Simulation summary

crystal  symmetry  case  method  remark  result  experiment
Zr3Pb  P63/mmc  in the Zr3Ga lattice  TASK  -  calculated Eg 0.00 eV  unstrained Zr3Pb (A15, Pm-3n): band gap = 0 eV (a metal, no gap)
MgY2SnN4  I-42m  -  DFT (PBEsol)  -  formation energy per atom -0.91 eV per atom  -
Mn2GaB6  R-3m  -  DFT (PBEsol)  -  vt (polycrystal) 4.007 km s⁻¹; elastic Debye temperature θD 665.0 K  -
Zn5S2Se3  R-3m  -  DFT (PBEsol)  -  average DOS within approximately ±0.2 eV of the Fermi level 0.249 states/eV per atom  -
TaNbCo2Ge2  P-4m2  -  HSE06 hybrid DFT  -  mean atomic volume 15.0 Å³ per atom  -
Na2Fe2OTe2  I4/mmm  in the Na2Fe2OSe2 lattice  r2SCAN meta-GGA  -  mean NN distance 2.378 Å; average distance from the Te site to its 9 nearest neighbors 2.878 Å  -
SrBaAsCl  R3m  -  DFT (PBEsol)  doubtful  direction-averaged hole mass mh (harmonic mean) 0.670 m_0  -
Mg2La2Pd  I4/mmm  -1.5% (001) biaxial strain  HSEsol  -  average DOS within approximately ±0.2 eV of the Fermi level 0.711 states/eV per atom; average of the two in-plane principal stresses (tension taken as positive) -0.920 GPa  -
WCu2Ni  P4/mmm  -  DFT (PBEsol)  -  elastic stiffness constant C44 69.41 GPa  -
titanium monofluoride  R-3m  +1% (0001) biaxial strain  PBEsol+DMFT  -  maximum PM-phase persistent d-shell moment 0.064 μB; highest instantaneous on-site magnetic moment of the d electrons 1.552 μB; quasi-particle mass in units of the bare band mass 1.252  -
BeZn3S2Se2  Cmm2  -  TASK  -  calculated Eg^dir 3.745 eV  -
K2HfH6  P-62m  -  DFT-LDA  -  calculated Eg 3.62 eV  -
Ca3BPO3  P63/mmc  -  PET-MAD-S 1.6 (machine-learned potential)  without LO-TO splitting  highest-frequency Γ mode without LO–TO splitting 1281 1/cm  -
marcasite-type nickel diselenide  -  -  PET-OMat-S (machine-learned potential)  -  formation energy per atom -0.25 eV per atom  NiSe2 (Pa-3): formation enthalpy = -115.5 kJ/mol, or -0.399 eV/atom (298.15 K, direct reaction calorimetry)
MgZnPt2O6  R3  -  optB86b-vdW  -  mean atomic volume 10.7 Å³ per atom  -
Cu2AlBiO6  R3  -  DFT (PBEsol)  -  average DOS within approximately ±0.2 eV of the Fermi level 0.510 states/eV per atom; spin polarisation in the vicinity of the Fermi level -94.65 %; largest atomic spin magnetic moment 0.632 μB  -
Ba2AuAs  R-3m  in the Ba2AuP lattice  PBEsol+D3  -  calculated Eg 0.48 eV  -
Pb2Ge3C  Cm  at 4 GPa  r2SCAN meta-GGA  -  average DOS within approximately ±0.2 eV of the Fermi level 0.102 states/eV per atom  -
LaIrSi  P4/nmm  -  PET-OMat-S (machine-learned potential)  -  incompressibility 77 GPa  -
MgZnSi2P4  I-4  -  PET-MAD-S 1.6+D3(BJ) (machine-learned potential)  -  incompressibility 81 GPa  -
CsCdCl2Br  P4/mmm  -  rev-vdW-DF2  -  mean atomic volume 31.0 Å³ per atom  -
Sc2ZnSnO6  R3  -  rigid-ion Morse (force field)  -  incompressibility 174 GPa  -
Sc2NiAg  P4/mmm  -  rSCAN  -  mean atomic volume 17.7 Å³ per atom  -
BaSi6N8O  Imm2  -  B3LYP  -  calculated Eg^dir 6.175 eV  -
MnFeIr2  I-4m2  -  WC  -  net magnetic moment μ 1.10 μB per atom  -
InB3N4  P-43m  -  PET-OMAD-S (machine-learned potential)  -  Vickers hardness predicted by an empirical model 23.64 GPa; isotropic aggregate VP 9.521 km s⁻¹; vt (polycrystal) 5.446 km s⁻¹; elastic Debye temperature θD 901.0 K  -
Ba4PI4Br  C2/m  +1.6% (100) biaxial strain  r2SCAN meta-GGA  -  lattice parameter a 21.43 Å; b-axis lattice constant 4.921 Å; lattice constant c 9.422 Å; density 4.059 g cm⁻³; mean NN distance 3.364 Å; minimum first-shell distance around I 3.421 Å  -
V3CrRu4  Im-3m  -  DFT (PBEsol)  -  density 9.668 g cm⁻³; mean NN distance 2.571 Å; lattice parameter a 5.937 Å; average bond length from V to its 8 closest atoms 2.571 Å; average bond length from Cr to its 8 closest atoms 2.571 Å  -
SnSi4C5  I-4m2  -  GFN1-xTB (tight binding)  -  elastic stiffness constant C13 134.3 GPa; elastic stiffness constant C33 298.2 GPa; elastic stiffness constant C44 142.0 GPa; ν_VRH 0.247; Vickers hardness predicted by an empirical model 18.07 GPa; isotropic aggregate VP 9.263 km s⁻¹  -
ScRhGa5  P4/mmm  -  BLYP  -  average DOS within approximately ±0.2 eV of the Fermi level 0.380 states/eV per atom  -
Zr3Ti6CN2  C2/m  +2.4% (001) biaxial strain  DFT-LDA  -  mean atomic volume 15.0 Å³ per atom  -
Sn3TaSe6Te2  P2/m  -  r2SCAN+rVV10  -  calculated Eg 0.00 eV  -